Calculated properties

Task: estimate the r2SCAN linear response result for cobalt monoxide (space group Ama2).
Answer: magnon bandwidth by linear response 122 meV and mean-field Néel temperature by linear response 551 K